Relaxed structures from a DFT study of a Si vacancy near the interface of SiO2 on relaxed Si0.25Ge0.75(001)

They can include metastable forms and reference structures, such as a clean host or a free molecule. Learned potentials proposed many of the starting structures, and made any amorphous part.

A periodic cell (Ge140H8O144Si131, charge -4), relaxed in HSE06:
423
Lattice="11.2212 11.2212 0 -11.2212 11.2212 0 0.0683 0.5976 30.4881" pbc="T T T"
O -0.658 5.56 0.091
O -0.662 16.792 0.096
O -0.08 0.314 0.352
O -7.633 11.109 0.448
O 3.585 11.109 0.449
O -0.083 11.532 0.353
Ge 1.674 7.413 0.502
O -5.835 9.285 0.451
O 5.384 9.285 0.454
Ge -4.539 12.393 0.508
Ge 6.68 12.391 0.506
Ge 1.672 18.639 0.505
Si 4.805 4.82 0.733
Si -4.531 6.377 0.744
Si 4.802 16.043 0.73
Si 0.978 1.476 0.813
Si -1.131 10.368 0.838
Si 10.091 10.371 0.834
Si 0.975 12.697 0.807
Si -4.53 17.601 0.75
Si -1.581 4.49 0.898
Si -1.581 15.718 0.901
Si -5.332 8.368 1.725
Si 5.886 8.37 1.73
Si -8.454 11.59 1.823
Si 2.764 11.591 1.822
Ge 2.912 5.807 1.887
Ge -5.548 14.153 1.942
Ge 5.669 14.152 1.937
Ge 2.91 17.028 1.885
Ge 0.102 8.64 1.973
Ge -2.872 11.409 2.04
Ge 8.348 11.409 2.038
Ge 0.099 19.863 1.976
Ge -0.157 3.037 2.108
Ge -0.156 14.259 2.104
Ge -2.899 5.747 2.331
Ge -2.897 16.971 2.338
Ge 1.461 4.4 3.348
Ge -6.924 7.274 3.286
Ge 4.298 7.27 3.291
Ge -4.166 9.817 3.328
Ge 7.058 9.816 3.331
Ge -9.634 10.027 3.323
Ge 1.588 10.025 3.321
Ge -7.054 12.827 3.335
Ge 4.165 12.828 3.334
Ge 1.457 15.625 3.348
Ge -1.359 7.271 3.434
Ge -1.359 18.497 3.444
Ge -1.508 1.604 3.521
Ge -1.509 12.83 3.521
Ge -4.202 15.413 3.599
Ge 7.019 15.41 3.593
Ge -5.625 11.314 4.694
Ge 5.592 11.311 4.694
Ge 0.044 11.367 4.749
Ge 0.042 0.143 4.755
Si 2.834 3.009 4.777
Ge -5.648 5.755 4.792
Ge 0.038 5.788 4.79
Ge 5.579 5.76 4.8
Si -8.307 8.623 4.762
Si -2.742 8.611 4.837
Si 2.916 8.626 4.761
Si 2.828 14.227 4.773
Ge 0.033 17.006 4.797
Si 8.475 8.612 4.85
Si -2.782 2.939 5.002
Si -2.778 14.165 5.005
Ge 1.484 7.222 6.143
Ge 1.475 18.451 6.144
Ge 1.442 1.596 6.151
Si -1.355 4.381 6.21
Si 4.186 4.371 6.182
Ge -4.159 7.171 6.159
Si -6.988 9.981 6.159
Si -1.361 9.986 6.167
Si 4.238 9.974 6.164
Si 9.865 9.984 6.18
Ge -4.224 12.712 6.206
Ge 7.001 12.704 6.206
Ge 1.434 12.823 6.152
Si -1.363 15.608 6.223
Si 4.174 15.597 6.177
Ge -4.151 18.386 6.176
Ge 0.033 2.988 7.589
Ge -2.758 5.764 7.591
Ge 2.849 5.785 7.588
Ge -5.59 8.604 7.556
Ge 0.03 8.606 7.567
Ge 5.634 8.601 7.564
Ge 8.464 11.331 7.603
Ge -8.367 11.38 7.568
Ge -2.738 11.354 7.589
Ge 2.85 11.378 7.557
Ge -5.611 14.209 7.575
Ge 0.028 14.209 7.594
Ge 5.583 14.186 7.56
Ge -2.754 16.986 7.621
Ge 2.814 16.987 7.585
Ge 0.016 19.811 7.586
Ge -1.374 1.569 9.004
Ge 1.461 4.362 9.015
Ge -7.012 7.21 8.985
Ge -1.387 7.205 9.015
Ge 4.266 7.181 9.018
Ge 7.083 9.915 9.037
Ge -9.769 9.974 9.012
Ge -4.164 9.97 9.003
Ge 1.454 9.977 9.016
Ge -7.006 12.817 9.019
Ge -1.405 12.831 9.022
Ge 4.201 12.805 9.029
Ge -4.164 15.562 9.042
Ge 1.409 15.606 9.041
Ge 7.048 15.555 8.994
Ge -1.392 18.427 9.056
Ge 0.01 5.748 10.408
Si -2.788 8.6 10.403
Si 2.87 8.588 10.392
Ge -5.557 11.412 10.423
Ge 0.029 11.404 10.414
Ge 5.642 11.363 10.401
Si -8.351 14.235 10.429
Si 2.822 14.216 10.409
Si 8.466 14.184 10.391
Ge 5.6 16.982 10.381
Si 2.839 19.803 10.419
Ge 0.02 22.587 10.441
Si -2.675 14.279 10.456
Ge -0.079 16.914 10.479
Ge -5.503 17.061 10.473
Si -2.843 19.734 10.482
Si -6.988 9.99 11.741
Si -1.415 9.988 11.737
Si -1.405 21.129 11.736
Si -1.394 4.329 11.77
Ge -4.203 7.194 11.773
Ge 1.475 7.155 11.767
Si 4.262 9.936 11.769
Ge -9.742 12.828 11.796
Ge 7.086 12.803 11.795
Ge -4.121 12.89 11.791
Ge 1.423 12.869 11.836
Si -6.942 15.608 11.76
Si 4.19 15.6 11.766
Ge 1.389 18.396 11.765
Si -1.652 15.814 11.986
Ge -3.858 18.107 12.064
Ge -2.799 5.727 13.135
Ge 5.661 8.481 13.087
Ge -0.032 8.561 13.07
Ge 2.912 11.387 13.12
Ge -0.079 14.331 13.148
Ge 5.642 14.275 13.143
Ge 0.025 3.004 13.214
Ge 2.877 5.724 13.207
Ge -5.65 8.595 13.188
Ge 8.485 11.321 13.172
Ge -8.293 11.405 13.173
Ge -2.731 11.405 13.18
Ge -5.436 14.417 13.219
Ge 2.78 16.94 13.196
Ge -0.166 19.656 13.18
Ge -1.749 17.912 14.232
Ge 1.361 21.146 14.339
Ge 1.402 9.969 14.409
Ge -1.385 7.106 14.531
Ge 7.06 9.869 14.542
Ge -6.815 12.902 14.528
Ge -3.926 15.986 14.511
Ge 4.186 7.215 14.633
Ge -4.134 9.947 14.562
Ge 4.328 12.828 14.569
Ge 9.842 12.794 14.61
Ge -1.388 12.884 14.632
Ge 4.101 18.426 14.611
Ge 1.473 4.345 14.701
Ge 1.38 15.572 14.719
Ge 6.99 15.678 14.665
Si -2.715 8.54 15.916
Si 2.666 8.595 15.901
Ge 0.082 11.371 15.912
Si -2.853 14.297 15.949
Ge -2.701 19.616 15.855
Si 2.612 19.825 15.894
Ge 0.096 22.533 15.907
Ge -5.469 11.403 15.977
Ge 5.765 11.351 15.951
Si -8.303 14.101 16.018
Si 2.862 14.11 16.004
Si 8.427 14.226 15.956
Ge -0.122 17.078 16.02
Ge 0.025 5.824 16.099
Ge -5.615 17.104 16.107
Ge 5.546 17.157 16.111
Ge -7.467 10.381 16.982
Ge 3.767 10.386 17.003
Si -0.9 9.53 17.078
Si -9.18 12.096 17.071
Si 2.045 12.095 17.088
Si -0.922 20.7 17.052
Si 0.826 7.841 17.235
Si 0.777 19.017 17.206
Si -3.999 12.805 17.315
Si 7.208 12.764 17.308
Si 4.254 15.515 17.344
Ge -1.317 4.21 17.442
Si -4.165 7.387 17.399
Si 7.014 7.376 17.427
Ge -1.326 15.424 17.448
Si -6.956 15.549 17.356
H -0.304 3.178 17.961
H -0.327 14.399 18.016
O -2.838 12.145 18.322
O 8.399 12.155 18.302
O -3.483 6.282 18.376
O -3.515 17.524 18.444
O 3.269 5.051 18.508
O -4.726 8.543 18.451
O 6.458 8.55 18.478
H -7.27 10.038 18.461
H 3.955 10.042 18.481
Si -5.688 13.911 18.492
Si 5.543 13.894 18.489
O 3.317 16.27 18.513
O -1.323 9.969 18.622
O -1.332 21.179 18.598
O -9.378 12.071 18.741
O 1.856 12.053 18.759
O 1.006 7.688 18.895
O -6.872 12.85 18.939
O 4.363 12.841 18.949
O 0.995 18.901 18.876
Si -2.34 5.491 19.188
Si -2.351 16.706 19.192
Si 9.012 11.081 19.338
Si -2.213 11.091 19.359
O 0.882 5.203 19.687
Si -8.297 12.813 19.682
Si 2.935 12.808 19.691
O 0.903 16.422 19.669
Si 2.378 4.614 19.772
O -1.287 6.589 19.779
Si 2.391 15.836 19.761
O -1.286 17.789 19.804
O 2.28 3.038 19.934
Si -4.555 9.154 19.933
Si 6.658 9.17 19.945
O 2.295 14.258 19.908
O -5.053 14.391 19.917
O 6.191 14.403 19.893
Si 0.314 17.905 19.942
Si 0.313 6.692 19.957
O 7.726 10.375 20.036
O -3.485 10.35 20.052
O 9.977 11.821 20.448
O -3.07 4.809 20.483
O -5.992 9.696 20.49
O 5.228 9.722 20.519
O -1.252 11.829 20.47
O -3.069 16.011 20.496
O -4.081 7.997 20.989
O 7.144 8.033 21.017
Si -4.516 15.472 20.955
Si 6.708 15.475 20.951
O -8.026 12.173 21.134
O 3.207 12.186 21.149
O -5.626 16.648 21.06
O 5.595 16.643 21.06
O 2.985 5.153 21.164
O 2.993 16.355 21.163
O 3.997 7.526 21.279
O 3.992 18.737 21.27
O 0.648 7.156 21.474
O 0.669 18.361 21.461
Si 4.235 5.986 21.696
Si -6.781 8.997 21.723
Si 4.437 9.008 21.739
Si 4.232 17.201 21.697
Si -0.645 11.475 21.929
Si 10.573 11.461 21.911
O -8.072 9.824 22.212
O 3.135 9.828 22.216
O -1.128 9.96 22.186
O -10.261 11.444 22.172
O 0.964 11.473 22.177
O -1.155 21.176 22.169
Si -8.651 11.339 22.344
Si 2.571 11.347 22.352
O -4.371 14.713 22.371
O 6.857 14.704 22.357
Si -4.278 7.995 22.591
Si 6.935 8.015 22.614
O -5.668 8.791 22.914
O 5.539 8.803 22.939
O -1.293 12.465 23.029
O 9.933 12.462 23.007
Si 0.5 18.111 23.035
Si 0.501 6.899 23.051
O -4.313 6.486 23.155
O -4.321 17.723 23.166
O 4.221 5.839 23.311
O 4.22 17.064 23.312
O -0.205 5.484 23.38
O -3.062 8.683 23.351
O 8.143 8.702 23.391
O -0.202 16.695 23.376
Si -1.546 9.141 23.492
Si -1.55 20.361 23.485
O -0.469 7.988 23.725
O -0.483 19.196 23.695
O 1.921 6.986 23.803
O -8.119 11.885 23.78
O 3.105 11.882 23.791
O 1.915 18.208 23.801
Si -4.643 14.276 23.884
Si 6.585 14.265 23.874
O 5.22 13.429 24.042
O -6.006 13.435 24.05
Si -1.876 13.177 24.348
O 7.743 13.237 24.323
Si 9.351 13.172 24.328
O -3.483 13.25 24.339
O -1.332 3.448 24.366
O -1.324 14.668 24.395
Si 3.208 6.303 24.479
Si 3.201 17.527 24.478
Si -1.081 4.994 24.643
Si -4.052 5.916 24.646
Si -1.078 16.22 24.644
Si -4.053 17.144 24.651
O -2.455 5.819 24.837
O -1.564 10.047 24.794
Si -7.131 12.6 24.847
Si 4.098 12.6 24.849
O -4.663 15.643 24.776
O 6.566 15.633 24.765
O -2.455 17.041 24.832
O -1.519 21.27 24.784
O 2.81 5.01 25.347
O 2.806 16.233 25.344
O 3.925 7.385 25.439
O 3.919 18.608 25.439
O -4.708 6.974 25.697
O 6.52 6.979 25.71
O -1.423 12.423 25.709
O 9.812 12.428 25.692
O -8.007 13.665 25.679
O 3.224 13.668 25.676
O -6.468 11.573 25.931
O 4.761 11.577 25.936
O -0.251 5.162 26.009
Si -1.004 10.896 26.002
Si 10.238 10.903 25.995
O -0.249 16.407 26.01
O 0.61 10.768 26.105
O 0.63 22.006 26.111
Si 3.234 3.875 26.402
Si -6.038 7.59 26.426
Si 5.184 7.589 26.432
Si 3.233 15.099 26.399
O -5.999 9.157 26.85
O 5.216 9.157 26.856
O -6.559 15.414 27.078
O 4.661 15.422 27.073
Si -6.705 10.583 27.209
Si 4.511 10.584 27.209
O -1.638 10.295 27.363
O 9.596 10.304 27.353
O -8.311 10.433 27.368
O 2.903 10.44 27.354
Si -9.788 11.032 27.499
Si 1.421 11.03 27.487
O 2.197 3.838 27.613
Si -0.488 5.085 27.596
O 2.196 15.056 27.609
Si -0.488 16.316 27.596
O 5.001 6.714 27.779
O -9.883 12.605 27.798
O 1.32 12.604 27.778
O 5.007 17.939 27.777
O -1.99 5.581 27.951
O -1.99 16.811 27.954
O -0.268 3.559 28.137
O -0.272 14.787 28.129
Si -5.978 16.392 28.222
Si 5.243 16.394 28.22
O 0.586 6.095 28.275
O -4.414 15.996 28.333
O 6.805 15.992 28.331
O 0.587 17.319 28.282
Si 1.185 2.868 28.387
Si 1.177 14.087 28.376
O -6.176 11.158 28.645
O 5.036 11.157 28.647
Si -0.912 9.752 28.702
O 0.643 10.237 28.662
Si -0.91 20.978 28.697
O 0.647 21.458 28.665
O -0.861 8.156 28.857
O -0.862 19.382 28.854
Si -3.147 5.436 29.072
Si -3.147 16.664 29.074
Si 0.188 7.08 29.507
Si 0.186 18.308 29.509
O -3.687 6.831 29.738
H -3.797 13.534 29.737
H 7.42 13.533 29.735
O -6.691 16.203 29.654
O 4.528 16.205 29.651
O -3.689 18.057 29.742
O 1.562 2.832 29.944
O -1.716 10.383 29.94
O 9.507 10.39 29.934
O 1.557 14.043 29.932
O -2.551 4.476 30.247
O -2.55 15.703 30.25
Si -6.112 11.329 30.291
Si 5.106 11.329 30.293
H 2.738 9.021 30.421
H 2.738 20.248 30.425
